the reaction H2O* → OH* + H* on Al/Rh-terminated RhAl(110) precovered with 3.0 AlCl per nm², 1.01 nm² cell
functional: RPBE//rev-vdW-DF2
remark: the search may have missed a lower arrangement of the layer; any barrier to entering the layer is left out
saddle-point energy with respect to the gaseous reactant: 0.52 eV

cleavage of SiH2Cl2* into SiHCl2* + H* on a NiSi2(111) slab terminated by Si and pre-covered by 5.2 CH2CHCH2 per nm², simulation cell of 1.15 nm² in the surface plane
functional: harmonic transition-state theory on rev-vdW-DF2
remark: this method missed its lab check on clean surfaces' barriers; the surface itself rearranges; the layer has a lower arrangement that the search missed; the barrier may be too high, as the path starts above the reactants' lowest state; the layer rearranges into a higher form than its reference, and a lower one may exist; the search may have missed a lower arrangement of the layer
log10 of the forward rate coefficient in s⁻¹ at 200 °C: -6.7
log10 of the forward rate coefficient in s⁻¹ at 300 °C: -3.5
log10 of the forward rate coefficient in s⁻¹ at 400 °C: -1.3
log10 of the reverse reaction rate per site in s⁻¹ at unit coverages and 300 °C: -2.6